Calculated properties

Q: What does DFT-r2SCAN give for Ru at the (530)[001] Σ17 symmetric tilt GB in bcc Mo (substituting for Mo 2.6 Å from the boundary plane, one solute atom per 0.87 nm²) (remark: this method missed its lab check)?
A: The segregation energy relative to a substitutional site in bulk Mo (negative = favorable segregation) is -0.38 eV.